Relaxed structures from a DFT study of EtOH adsorbed on bare Au(111)

They can include metastable forms and reference structures, such as a clean host or a free molecule. Learned potentials proposed many of the starting structures, and made any amorphous part.

A slab (Au64C2H6O), relaxed in r2SCAN+rVV10 with the first 32 atoms held:
73
Lattice="11.5975 0 0 -5.7987 10.0437 0 0 0 28" pbc="T T F"
Au 0 1.674 5
Au 2.899 1.674 5
Au 5.799 1.674 5
Au 8.698 1.674 5
Au -1.45 4.185 5
Au 1.45 4.185 5
Au 4.349 4.185 5
Au 7.248 4.185 5
Au -2.899 6.696 5
Au 0 6.696 5
Au 2.899 6.696 5
Au 5.799 6.696 5
Au -4.349 9.207 5
Au -1.45 9.207 5
Au 1.45 9.207 5
Au 4.349 9.207 5
Au 1.45 0.837 7.367
Au 4.349 0.837 7.367
Au 7.248 0.837 7.367
Au 10.148 0.837 7.367
Au 0 3.348 7.367
Au 2.899 3.348 7.367
Au 5.799 3.348 7.367
Au 8.698 3.348 7.367
Au -1.45 5.859 7.367
Au 1.45 5.859 7.367
Au 4.349 5.859 7.367
Au 7.248 5.859 7.367
Au -2.899 8.37 7.367
Au 0 8.37 7.367
Au 2.899 8.37 7.367
Au 5.799 8.37 7.367
Au 2.84 0.034 9.714
Au 5.742 0.035 9.717
Au 8.643 0.032 9.715
Au 11.54 0.033 9.718
Au 1.392 2.541 9.713
Au 4.291 2.545 9.719
Au 7.191 2.543 9.719
Au 10.092 2.539 9.713
Au -0.057 5.059 9.729
Au 2.843 5.054 9.714
Au 5.74 5.055 9.719
Au 8.639 5.053 9.715
Au -1.502 7.565 9.729
Au 1.39 7.563 9.729
Au 4.293 7.567 9.713
Au 7.188 7.568 9.712
Au -0.082 1.72 12.106
Au 2.814 1.722 12.109
Au 5.714 1.726 12.107
Au 8.614 1.718 12.106
Au -1.542 4.214 12.087
Au 1.378 4.223 12.094
Au 4.266 4.232 12.111
Au 7.159 4.23 12.106
Au -3.004 6.742 12.085
Au 2.83 6.739 12.096
Au 5.713 6.745 12.108
Au -0.097 6.763 12.105
Au -4.436 9.257 12.105
Au -1.541 9.274 12.098
Au 1.372 9.266 12.097
Au 4.267 9.253 12.105
H 0.97 5.9 14.556
H -2.402 6.971 14.614
H -1.118 4.83 14.674
O 0.188 6.455 14.672
C -0.836 5.678 15.317
C -2.018 6.577 15.562
H -2.823 6.023 16.047
H -1.739 7.422 16.192
H -0.443 5.277 16.258

A slab (Au64C2H6O), relaxed in r2SCAN+rVV10 with the first 32 atoms held:
73
Lattice="11.5975 0 0 -5.7987 10.0437 0 0 0 28" pbc="T T F"
Au 0 1.674 5
Au 2.899 1.674 5
Au 5.799 1.674 5
Au 8.698 1.674 5
Au -1.45 4.185 5
Au 1.45 4.185 5
Au 4.349 4.185 5
Au 7.248 4.185 5
Au -2.899 6.696 5
Au 0 6.696 5
Au 2.899 6.696 5
Au 5.799 6.696 5
Au -4.349 9.207 5
Au -1.45 9.207 5
Au 1.45 9.207 5
Au 4.349 9.207 5
Au 1.45 0.837 7.367
Au 4.349 0.837 7.367
Au 7.248 0.837 7.367
Au 10.148 0.837 7.367
Au 0 3.348 7.367
Au 2.899 3.348 7.367
Au 5.799 3.348 7.367
Au 8.698 3.348 7.367
Au -1.45 5.859 7.367
Au 1.45 5.859 7.367
Au 4.349 5.859 7.367
Au 7.248 5.859 7.367
Au -2.899 8.37 7.367
Au 0 8.37 7.367
Au 2.899 8.37 7.367
Au 5.799 8.37 7.367
Au 2.839 0.035 9.713
Au 5.741 0.037 9.714
Au 8.645 0.034 9.712
Au 11.541 0.034 9.72
Au 1.392 2.541 9.712
Au 4.291 2.546 9.719
Au 7.192 2.545 9.719
Au 10.092 2.542 9.714
Au -0.057 5.058 9.728
Au 2.843 5.055 9.714
Au 5.74 5.056 9.719
Au 8.64 5.055 9.717
Au -1.504 7.564 9.73
Au 1.387 7.562 9.73
Au 4.293 7.568 9.713
Au 7.189 7.568 9.714
Au -0.082 1.723 12.107
Au 2.815 1.723 12.109
Au 5.714 1.729 12.105
Au 8.616 1.724 12.105
Au -1.54 4.223 12.093
Au 1.377 4.223 12.095
Au 4.266 4.235 12.111
Au 7.161 4.233 12.106
Au -3.005 6.743 12.099
Au 2.829 6.742 12.096
Au 5.713 6.747 12.109
Au -0.104 6.762 12.104
Au -4.436 9.258 12.107
Au -1.543 9.275 12.095
Au 1.376 9.272 12.085
Au 4.268 9.257 12.106
H 0.527 5.529 14.541
H -0.144 9.001 14.647
O 0.061 6.368 14.656
H 1.827 7.47 14.774
C 0.921 7.279 15.366
C 0.151 8.552 15.601
H 0.769 9.274 16.136
H -0.751 8.357 16.181
H 1.22 6.819 16.314

A slab (Au64C2H6O), relaxed in r2SCAN+rVV10 with the first 32 atoms held:
73
Lattice="11.5975 0 0 -5.7987 10.0437 0 0 0 28" pbc="T T F"
Au 0 1.674 5
Au 2.899 1.674 5
Au 5.799 1.674 5
Au 8.698 1.674 5
Au -1.45 4.185 5
Au 1.45 4.185 5
Au 4.349 4.185 5
Au 7.248 4.185 5
Au -2.899 6.696 5
Au 0 6.696 5
Au 2.899 6.696 5
Au 5.799 6.696 5
Au -4.349 9.207 5
Au -1.45 9.207 5
Au 1.45 9.207 5
Au 4.349 9.207 5
Au 1.45 0.837 7.367
Au 4.349 0.837 7.367
Au 7.248 0.837 7.367
Au 10.148 0.837 7.367
Au 0 3.348 7.367
Au 2.899 3.348 7.367
Au 5.799 3.348 7.367
Au 8.698 3.348 7.367
Au -1.45 5.859 7.367
Au 1.45 5.859 7.367
Au 4.349 5.859 7.367
Au 7.248 5.859 7.367
Au -2.899 8.37 7.367
Au 0 8.37 7.367
Au 2.899 8.37 7.367
Au 5.799 8.37 7.367
Au 2.841 0.032 9.713
Au 5.741 0.033 9.717
Au 8.644 0.031 9.714
Au 11.542 0.031 9.719
Au 1.394 2.539 9.713
Au 4.292 2.543 9.719
Au 7.191 2.543 9.719
Au 10.093 2.539 9.713
Au -0.054 5.059 9.729
Au 2.846 5.053 9.714
Au 5.741 5.054 9.718
Au 8.638 5.055 9.715
Au -1.504 7.564 9.729
Au 1.39 7.563 9.73
Au 4.295 7.566 9.714
Au 7.191 7.567 9.713
Au -0.08 1.717 12.106
Au 2.817 1.718 12.11
Au 5.715 1.723 12.107
Au 8.616 1.718 12.105
Au -1.543 4.217 12.081
Au 1.383 4.215 12.094
Au 4.271 4.229 12.11
Au 7.161 4.23 12.107
Au -2.999 6.743 12.101
Au -0.089 6.74 12.099
Au 2.833 6.737 12.094
Au 5.717 6.743 12.11
Au -4.433 9.253 12.108
Au -1.54 9.268 12.099
Au 1.372 9.265 12.093
Au 4.268 9.252 12.105
H -1.272 4.501 14.617
O 0.04 6.893 14.642
H 1.115 5.197 14.845
H -0.805 7.255 14.934
C 0.329 5.71 15.407
C -0.878 4.823 15.588
H -1.677 5.344 16.124
H -0.615 3.93 16.158
H 0.747 6.012 16.374

A slab (Au64C2H6O), relaxed in r2SCAN+rVV10 with the first 32 atoms held:
73
Lattice="11.5975 0 0 -5.7987 10.0437 0 0 0 28" pbc="T T F"
Au 0 1.674 5
Au 2.899 1.674 5
Au 5.799 1.674 5
Au 8.698 1.674 5
Au -1.45 4.185 5
Au 1.45 4.185 5
Au 4.349 4.185 5
Au 7.248 4.185 5
Au -2.899 6.696 5
Au 0 6.696 5
Au 2.899 6.696 5
Au 5.799 6.696 5
Au -4.349 9.207 5
Au -1.45 9.207 5
Au 1.45 9.207 5
Au 4.349 9.207 5
Au 1.45 0.837 7.367
Au 4.349 0.837 7.367
Au 7.248 0.837 7.367
Au 10.148 0.837 7.367
Au 0 3.348 7.367
Au 2.899 3.348 7.367
Au 5.799 3.348 7.367
Au 8.698 3.348 7.367
Au -1.45 5.859 7.367
Au 1.45 5.859 7.367
Au 4.349 5.859 7.367
Au 7.248 5.859 7.367
Au -2.899 8.37 7.367
Au 0 8.37 7.367
Au 2.899 8.37 7.367
Au 5.799 8.37 7.367
Au 2.84 0.033 9.713
Au 5.741 0.034 9.716
Au 8.644 0.032 9.715
Au 11.541 0.033 9.72
Au 1.393 2.54 9.714
Au 4.291 2.543 9.719
Au 7.191 2.542 9.719
Au 10.092 2.539 9.714
Au -0.056 5.058 9.728
Au 2.843 5.052 9.716
Au 5.74 5.054 9.718
Au 8.64 5.051 9.715
Au -1.502 7.564 9.729
Au 1.391 7.563 9.729
Au 4.293 7.566 9.713
Au 7.188 7.567 9.71
Au -0.083 1.717 12.108
Au 2.814 1.72 12.11
Au 5.714 1.724 12.109
Au 8.616 1.72 12.107
Au -1.539 4.217 12.095
Au 1.376 4.218 12.099
Au 4.267 4.229 12.109
Au 7.161 4.228 12.105
Au -3.004 6.742 12.083
Au -0.092 6.741 12.097
Au 2.831 6.738 12.094
Au 5.713 6.743 12.108
Au -4.435 9.255 12.107
Au -1.541 9.272 12.098
Au 1.37 9.266 12.092
Au 4.266 9.252 12.105
H -2.542 6.272 14.607
O 0.139 6.795 14.634
H 0.258 5.88 14.918
H -1.15 8.323 14.899
C -0.896 7.4 15.428
C -2.107 6.512 15.585
H -1.849 5.573 16.082
H -2.873 7.012 16.182
H -0.476 7.672 16.402

A slab (Au64C2H6O), relaxed in rev-vdW-DF2 with the first 32 atoms held:
73
Lattice="11.688 0 0 -5.844 10.1221 0 0 0 28.2184" pbc="T T F"
Au 0 1.687 5.039
Au 2.922 1.687 5.039
Au 5.844 1.687 5.039
Au 8.766 1.687 5.039
Au -1.461 4.218 5.039
Au 1.461 4.218 5.039
Au 4.383 4.218 5.039
Au 7.305 4.218 5.039
Au -2.922 6.748 5.039
Au 0 6.748 5.039
Au 2.922 6.748 5.039
Au 5.844 6.748 5.039
Au -4.383 9.279 5.039
Au -1.461 9.279 5.039
Au 1.461 9.279 5.039
Au 4.383 9.279 5.039
Au 1.461 0.844 7.425
Au 4.383 0.844 7.425
Au 7.304 0.844 7.425
Au 10.227 0.844 7.425
Au 0 3.374 7.425
Au 2.922 3.374 7.425
Au 5.844 3.374 7.425
Au 8.766 3.374 7.425
Au -1.461 5.905 7.425
Au 1.461 5.905 7.425
Au 4.383 5.905 7.425
Au 7.304 5.905 7.425
Au -2.922 8.435 7.425
Au 0 8.435 7.425
Au 2.922 8.435 7.425
Au 5.844 8.435 7.425
Au 2.865 0.033 9.79
Au 5.789 0.035 9.793
Au 8.712 0.031 9.791
Au 11.632 0.032 9.794
Au 1.405 2.56 9.788
Au 4.326 2.564 9.795
Au 7.249 2.563 9.795
Au 10.173 2.558 9.788
Au -0.056 5.098 9.805
Au 2.867 5.093 9.789
Au 5.787 5.094 9.794
Au 8.709 5.092 9.79
Au -1.511 7.622 9.805
Au 1.401 7.621 9.805
Au 4.328 7.625 9.789
Au 7.247 7.627 9.788
Au -0.079 1.732 12.198
Au 2.84 1.735 12.201
Au 5.763 1.739 12.199
Au 8.685 1.73 12.197
Au -1.549 4.247 12.181
Au 1.391 4.256 12.186
Au 4.304 4.264 12.202
Au 7.221 4.263 12.199
Au -3.02 6.794 12.179
Au -0.093 6.81 12.204
Au 2.854 6.791 12.188
Au 5.762 6.796 12.2
Au -4.466 9.328 12.196
Au -1.548 9.344 12.189
Au 1.385 9.335 12.19
Au 4.304 9.324 12.197
H 0.964 5.933 14.7
H -1.151 4.891 14.845
O 0.185 6.508 14.828
H -2.423 7.044 14.783
C -0.85 5.744 15.487
C -2.023 6.661 15.738
H -2.83 6.117 16.248
H -0.451 5.339 16.433
H -1.725 7.52 16.355

A slab (Au64C2H6O), relaxed in vdW-DF2 with the first 32 atoms held:
73
Lattice="12.3119 0 0 -6.1559 10.6624 0 0 0 29.7248" pbc="T T F"
Au 0 1.777 5.308
Au 3.078 1.777 5.308
Au 6.156 1.777 5.308
Au 9.234 1.777 5.308
Au -1.539 4.443 5.308
Au 1.539 4.443 5.308
Au 4.617 4.443 5.308
Au 7.694 4.443 5.308
Au -3.078 7.109 5.308
Au 0 7.109 5.308
Au 3.078 7.109 5.308
Au 6.156 7.109 5.308
Au -4.617 9.774 5.308
Au -1.539 9.774 5.308
Au 1.539 9.774 5.308
Au 4.617 9.774 5.308
Au 1.539 0.889 7.821
Au 4.617 0.889 7.821
Au 7.694 0.889 7.821
Au 10.773 0.889 7.821
Au 0 3.554 7.821
Au 3.078 3.554 7.821
Au 6.156 3.554 7.821
Au 9.234 3.554 7.821
Au -1.539 6.22 7.821
Au 1.539 6.22 7.821
Au 4.617 6.22 7.821
Au 7.694 6.22 7.821
Au -3.078 8.886 7.821
Au 0 8.886 7.821
Au 3.078 8.886 7.821
Au 6.156 8.886 7.821
Au 3.012 0.041 10.305
Au 6.096 0.044 10.309
Au 9.178 0.035 10.309
Au 12.251 0.037 10.317
Au 1.479 2.697 10.305
Au 4.554 2.706 10.314
Au 7.634 2.702 10.315
Au 10.716 2.693 10.304
Au -0.059 5.369 10.33
Au 3.021 5.366 10.304
Au 6.092 5.368 10.314
Au 9.169 5.363 10.304
Au -1.6 8.037 10.321
Au 1.479 8.031 10.328
Au 4.559 8.035 10.306
Au 7.625 8.04 10.301
Au -1.647 4.471 12.836
Au -3.209 7.164 12.833
Au -0.123 7.199 12.825
Au 1.454 9.849 12.849
Au -0.089 1.833 12.874
Au 2.981 1.836 12.881
Au 6.06 1.847 12.87
Au 9.139 1.827 12.867
Au 1.467 4.487 12.852
Au 4.527 4.5 12.882
Au 7.592 4.498 12.871
Au 3.008 7.155 12.854
Au 6.061 7.168 12.881
Au -4.717 9.838 12.877
Au 4.527 9.828 12.871
Au -1.648 9.87 12.852
H 0.964 6.355 15.516
O 0.173 6.913 15.606
H -2.462 7.431 15.635
H -1.161 5.287 15.713
C -0.859 6.147 16.323
C -2.037 7.077 16.578
H -2.819 6.545 17.125
H -1.725 7.944 17.164
H -0.435 5.779 17.261
